{"formula": "Sc₄NOCl₄", "case": "2D slab", "xc": "DFT (PBEsol)", "DOS near EF (about ±0.2 eV) [states/eV per atom]": 0.260}
{"formula": "SeMoO₆", "sg": "P4/mmm, tetragonal", "case": "under an applied pressure of 2.5 GPa", "xc": "PW91", "DOS near EF (about ±0.2 eV) [states/eV per atom]": 0.441}
{"formula": "PbNaO2", "sg": "P4/mmm", "xc": "r2SCAN meta-GGA", "DOS near EF (about ±0.2 eV) [states/eV per atom]": 0.165, "Fermi velocity averaged over the Fermi surface [10⁵ m/s]": 8.199}
{"formula": "face-centered cubic Pt", "xc": "DFT (PBE)", "DOS near EF (about ±0.2 eV) [states/eV per atom]": 1.893, "Fermi velocity averaged over the Fermi surface [10⁵ m/s]": 4.003, "VRH shear modulus G [GPa]": 58.14, "Hill-averaged Young's modulus [GPa]": 161.7, "elastic constant C11 [GPa]": 303.0, "elastic constant C12 [GPa]": 216.9, "measured": "shear modulus = 60.8 GPa (293 K), Young's modulus = 171 GPa (face-centered cubic), C11 = 347 GPa (fcc), C12 = 250.7 GPa (cubic, single crystal)"}